* Ar at the Σ17 (530)[001] symmetric tilt boundary in bcc Mo, segregation site: most open Mo, boundary area per solute atom = 0.87 nm²: DFT-r2SCAN (remark: this method missed its lab check) segregation energy from a substitutional site in bulk Mo (negative if bound) -2.09 eV